{"formula": "beta-Ag₂Te", "case": "+1.6% biaxial strain in (010), no Poisson relaxation", "xc": "r2SCAN meta-GGA", "strain energy per atom [meV atom⁻¹]": 5.011, "average in-plane stress (tensile positive) [GPa]": 2.112}